{"formula": "the reaction Ir(cyclo[CH2CHCHCHCHCH])* → Ir* + cyclo[CH2CHCHCHCHCH]* on Ir(211)", "xc": "harmonic transition-state theory on r2SCAN+rVV10//rev-vdW-DF2", "remark": "the same calculation in rev-vdW-DF2 missed its lab check on barriers; a lower path, on which other bonds change too, may exist", "log₁₀ of the forward rate constant kf (s⁻¹) at 200 °C": 3.7, "log₁₀ of the forward rate constant kf (s⁻¹) at 300 °C": 5.3, "log₁₀ of the forward rate constant kf (s⁻¹) at 400 °C": 6.5, "log10 of the backward rate constant in site⁻¹ s⁻¹ at 300 °C and unit coverages": 5.4}
{"formula": "the reaction MoF5* + Zn* → MoF4* + ZnF* on Mo(110)", "xc": "harmonic transition-state theory on rev-vdW-DF2", "remark": "this method missed its lab check on barriers; only an estimate, as no saddle converged", "log10(kf/s⁻¹) at 200 °C, per site at unit coverages": 8.6, "log10(kf/s⁻¹) at 300 °C, per site at unit coverages": 9.3, "log10(kf/s⁻¹) at 400 °C, per site at unit coverages": 9.8, "log10 of the backward rate constant in site⁻¹ s⁻¹ at 300 °C and unit coverages": 6.2}
{"formula": "dissociation of adsorbed Rh(CH₂CHCH₂) into adsorbed Rh(CH₂CHCH) and H on Rh(211)", "xc": "harmonic transition-state theory on r2SCAN+rVV10//rev-vdW-DF2", "remark": "the same calculation in rev-vdW-DF2 missed its lab check on barriers; the slab's lower magnetic state isn't used", "log₁₀ of the forward rate constant kf (s⁻¹) at 200 °C": 8.9, "log₁₀ of the forward rate constant kf (s⁻¹) at 300 °C": 9.6, "log₁₀ of the forward rate constant kf (s⁻¹) at 400 °C": 10.1, "log10 of the backward rate constant in site⁻¹ s⁻¹ at 300 °C and unit coverages": 8.1}
{"formula": "dissociation of adsorbed RuCl(CO) into adsorbed Ru(CO) and Cl on Ru(0001)", "xc": "harmonic transition-state theory on r2SCAN+rVV10//rev-vdW-DF2", "remark": "the same calculation in rev-vdW-DF2 missed its lab check on barriers", "log₁₀ of the forward rate constant kf (s⁻¹) at 200 °C": 8.7, "log₁₀ of the forward rate constant kf (s⁻¹) at 300 °C": 9.4, "log₁₀ of the forward rate constant kf (s⁻¹) at 400 °C": 9.9, "log10 of the backward rate constant in site⁻¹ s⁻¹ at 300 °C and unit coverages": 10.5}
{"formula": "CH₂NH₂* → CH₂* + NH₂* on the Si-terminated (101̄1) surface of hexagonal MoSi₂", "xc": "harmonic transition-state theory on rev-vdW-DF2", "remark": "this method missed its lab check on barriers; the surface itself rearranges", "log₁₀ of the forward rate constant kf (s⁻¹) at 200 °C": 2.2, "log₁₀ of the forward rate constant kf (s⁻¹) at 300 °C": 4.3, "log₁₀ of the forward rate constant kf (s⁻¹) at 400 °C": 5.7}
{"formula": "reaction (Cp)* → CHCHCHCHCH* on Ni/Si-terminated NiSi(111)", "xc": "harmonic transition-state theory on RPBE//rev-vdW-DF2", "log₁₀ of the forward rate constant kf (s⁻¹) at 200 °C": -4.0, "log₁₀ of the forward rate constant kf (s⁻¹) at 300 °C": -1.0, "log₁₀ of the forward rate constant kf (s⁻¹) at 400 °C": 1.1, "lg(k_rev/s⁻¹) at 300 °C": 2.7}
{"formula": "reaction Ru(Me-amd)2(CO)2* → Ru(CH3NC(CH3)NCH2)(Me-amd)(CO)2* + H* on Al-terminated RuAl(100)", "case": "Me-amd: N,N'-dimethylacetamidinate", "xc": "harmonic transition-state theory on optB88-vdW//rev-vdW-DF2", "remark": "the same calculation in rev-vdW-DF2 missed its lab check on barriers", "log₁₀ of the forward rate constant kf (s⁻¹) at 200 °C": -3.7, "log₁₀ of the forward rate constant kf (s⁻¹) at 300 °C": -0.8, "log₁₀ of the forward rate constant kf (s⁻¹) at 400 °C": 1.3, "log10 of the backward rate constant in site⁻¹ s⁻¹ at 300 °C and unit coverages": -17.0, "reactive sticking coefficient at 300 °C (log10)": -1.8}
{"formula": "H atom transfer from adsorbed CH₃ to the Si-terminated NiSi₂(111) surface, leaving CH₂*", "xc": "harmonic transition-state theory on optB88-vdW//rev-vdW-DF2", "remark": "the same calculation in rev-vdW-DF2 missed its lab check on barriers", "log₁₀ of the forward rate constant kf (s⁻¹) at 200 °C": -6.6, "log₁₀ of the forward rate constant kf (s⁻¹) at 300 °C": -3.3, "log₁₀ of the forward rate constant kf (s⁻¹) at 400 °C": -1.0, "log10 of the backward rate constant in site⁻¹ s⁻¹ at 300 °C and unit coverages": 5.3}
{"formula": "dissociation of adsorbed CCHCHCHCHO into adsorbed CCHCHCHCO and H on Ni(111)", "xc": "harmonic transition-state theory on rev-vdW-DF2", "remark": "this method missed its lab check on barriers", "log₁₀ of the forward rate constant kf (s⁻¹) at 200 °C": 8.1, "log₁₀ of the forward rate constant kf (s⁻¹) at 300 °C": 9.0, "log₁₀ of the forward rate constant kf (s⁻¹) at 400 °C": 9.7, "log10 of the backward rate constant in site⁻¹ s⁻¹ at 300 °C and unit coverages": 5.2}
{"formula": "reaction HMe-amd* → Me-amd* + H* on Al/Sc-terminated Al3Sc(111)", "case": "HMe-amd: N,N'-dimethylacetamidine, Me-amd: N,N'-dimethylacetamidinate", "xc": "harmonic transition-state theory on rev-vdW-DF2", "remark": "this method missed its lab check on barriers", "log₁₀ of the forward rate constant kf (s⁻¹) at 200 °C": 7.6, "log₁₀ of the forward rate constant kf (s⁻¹) at 300 °C": 8.7, "log₁₀ of the forward rate constant kf (s⁻¹) at 400 °C": 9.6, "log10 of the backward rate constant in site⁻¹ s⁻¹ at 300 °C and unit coverages": 2.2, "reactive sticking coefficient at 300 °C (log10)": 0.0}
{"formula": "the reaction HCHO* → HCO* + H* on Cu(111)", "xc": "harmonic transition-state theory on r2SCAN+rVV10//rev-vdW-DF2", "remark": "the same calculation in rev-vdW-DF2 missed its lab check on barriers", "log₁₀ of the forward rate constant kf (s⁻¹) at 200 °C": 6.7, "log₁₀ of the forward rate constant kf (s⁻¹) at 300 °C": 7.8, "log₁₀ of the forward rate constant kf (s⁻¹) at 400 °C": 8.7, "log10 of the backward rate constant in site⁻¹ s⁻¹ at 300 °C and unit coverages": 8.2, "reactive sticking coefficient at 300 °C (log10)": -3.9}